Within r2SCAN, Sb2O5 in C2/c is found to have a c_v at 298 K of 0.389 J/g·K.